First-principles data

LaSSbZn (R-3m) | r²SCAN+rVV10 | root-mean-square displacement of sulfur along the c axis at 298 K: 0.103 angstrom | √⟨u_⊥c²⟩ of S at 298 K: 0.099 angstrom
ZnMn2Se4 (Fd-3m) | PBEsol | current-weighted electron mean free path at 300 K: 2.6 nm | current spin polarization (majority spin positive): 19 %